Computed values

crystal	system	functional	remark	ΔE_seg(Ti) referenced to the slab centre (favourable if < 0) [eV per Ti]
free-standing (-111) slab of monoclinic (P21/c) ZrO₂ with 6 cation layers	with 2 H2O taken up on each face, doped with 1 Ti for Zr per 44 Å² cell, dopants in the second cation layer	r2SCAN on r2SCAN+rVV10 geometries	the same calculation in r2SCAN+rVV10 missed its lab check	-0.007